First-principles data

crystal; case; method; result
the reaction Ru(tmm)(CO)3* + O* → Ru(CH2C(CH)CH2)(CO)3* + OH* on Ru(0001) precovered with 5.0 O per nm²; 1.59 nm² cell, tmm: trimethylenemethane; rev-vdW-DF2; "C-H distance in the transition state (breaking bond) 1.53 Å; H-O distance in the transition state (forming bond) 1.24 Å; magnitude of the transition state's imaginary frequency (rigid slab) 1471 cm-1; net Bader charge on the adsorbate in the transition state -1.39 e; zero-point correction to the forward barrier -0.11 eV"
CCHCHCCHCHC* + O* -> CCHCHCCHCC* + OH* on Rh (211); -; rev-vdW-DF2; "C-H distance in the transition state (breaking bond) 1.49 Å; H-O distance in the transition state (forming bond) 1.16 Å; magnitude of the transition state's imaginary frequency (rigid slab) 1279 cm-1; net Bader charge on the adsorbate in the transition state -1.50 e; zero-point correction to the forward barrier -0.15 eV"
*CH3CH → *CH2CH + *H over Mo(110); -; rev-vdW-DF2; "C-H distance in the transition state (breaking bond) 1.54 Å; magnitude of the transition state's imaginary frequency (rigid slab) 915 cm-1; net Bader charge on the adsorbate in the transition state -0.91 e; zero-point correction to the forward barrier -0.11 eV"